DFT results

1. Y₂FeZnC (space group P4/mmm), +1.2% strain applied along the [110] axis: PET-OMat-S (machine-learned potential) energy relative to the unstrained cell 0.803 meV/atom, uniaxial stress, positive in tension 1.157 GPa
2. SnSi₅ (space group I4̄m2), -1.5% strain applied along the [001] axis: DFT (r2SCAN) volume 22.1 Å³/atom